Task: estimate the r2SCAN+D3(BJ) result for Au2AgAl in R-3m.
Answer: resistivity times mean free path, ρλ (in the basal plane) 13.68 10⁻¹⁶ Ω m² and resistivity times mean free path, ρλ (along c) 14.72 10⁻¹⁶ Ω m²

Task: estimate the DFT-r2SCAN result for PdAu2Zn in I-4m2.
Answer: resistivity times mean free path, ρλ (in the basal plane) 14.40 10⁻¹⁶ Ω m² and resistivity times mean free path, ρλ (along c) 7.416 10⁻¹⁶ Ω m²

Q: What does DFT-r2SCAN give for bcc Ba (+1.5% biaxial strain in the (001) plane)?
A: The resistivity times mean free path, ρλ (in the basal plane) is 25.90 10⁻¹⁶ Ω m², the resistivity times mean free path, ρλ (along c) is 27.40 10⁻¹⁶ Ω m², the energy relative to the unstrained cell is 1.175 meV/atom and the mean in-plane stress, positive in tension is 0.191 GPa.

Q: What does DFT-PBEsol give for WTaMoRu in P4mm (on the lattice of TiTaMoRu)?
A: The resistivity times mean free path, ρλ (in the basal plane) is 11.75 10⁻¹⁶ Ω m² and the resistivity times mean free path, ρλ (along c) is 14.12 10⁻¹⁶ Ω m².

Task: estimate the DFT-PBEsol result for PtGe in R-3m.
Answer: resistivity times mean free path, ρλ (in the basal plane) 8.976 10⁻¹⁶ Ω m² and resistivity times mean free path, ρλ (along c) 9.643 10⁻¹⁶ Ω m²

Q: What does r2SCAN+D3(BJ) give for BaCuSi in P-6m2?
A: The resistivity times mean free path, ρλ (in the basal plane) is 11.62 10⁻¹⁶ Ω m² and the resistivity times mean free path, ρλ (along c) is 119.2 10⁻¹⁶ Ω m².

Task: estimate the DFT-PBEsol result for MgMo2Rh3 in P4/mmm.
Answer: resistivity times mean free path, ρλ (in the basal plane) 7.129 10⁻¹⁶ Ω m², resistivity times mean free path, ρλ (along c) 9.405 10⁻¹⁶ Ω m², Poisson's ratio (Hill average) 0.271, longitudinal speed of sound in a polycrystal 5.968 km/s, transverse speed of sound in a polycrystal 3.347 km/s and elastic Debye temperature 455.4 K

Q: What does DFT-PBEsol give for CuTaN2 in P4/mmm?
A: The resistivity times mean free path, ρλ (in the basal plane) is 7.816 10⁻¹⁶ Ω m² and the resistivity times mean free path, ρλ (along c) is 7.183 10⁻¹⁶ Ω m².

Q: What does DFT-PBEsol give for TaAgPtPd in I-4m2 (on the lattice of TaRhPtPd)?
A: The resistivity times mean free path, ρλ (in the basal plane) is 8.986 10⁻¹⁶ Ω m² and the resistivity times mean free path, ρλ (along c) is 20.30 10⁻¹⁶ Ω m².

Task: estimate the DFT-r2SCAN result for Nb2MoAu in P4/mmm.
Answer: resistivity times mean free path, ρλ (in the basal plane) 9.472 10⁻¹⁶ Ω m²

Q: What does DFT-PBEsol give for SrCaIr2Si2 in P4mm?
A: The resistivity times mean free path, ρλ (in the basal plane) is 18.68 10⁻¹⁶ Ω m², the resistivity times mean free path, ρλ (along c) is 11.95 10⁻¹⁶ Ω m², the Poisson's ratio (Hill average) is 0.177, the longitudinal speed of sound in a polycrystal is 3.869 km/s, the transverse speed of sound in a polycrystal is 2.423 km/s and the elastic Debye temperature is 288.1 K.

Q: What does DFT-r2SCAN give for RuRhGa2 in P4/mmm?
A: The resistivity times mean free path, ρλ (in the basal plane) is 11.86 10⁻¹⁶ Ω m² and the resistivity times mean free path, ρλ (along c) is 11.82 10⁻¹⁶ Ω m².